Calculated properties

Ar_i diffusion in monoclinic HfO2 (neutral charge state) was studied in r2SCAN (remark: this method missed its lab check), where its diffusion barrier in the (1 0 0) plane equals 2.50 eV.